| Formula | Space group | Case | Method | Remark | Calculated widest DOS gap near the Fermi level EF [eV] | Calculated energy gap between occupied and unoccupied states [eV] |
|---|---|---|---|---|---|---|
| CsRhSe2 | R3m, no. 160 | neutral cesium vacancy (V_Cs), 28 atoms/cell | EV93 | - | 1.113 | 0.000 |
| K3ReH6 | Fm-3m | Rb substituting for K (6-fold site), 1 in 12 | DFT-HSE06 | doubtful | 1.317 | 1.317 |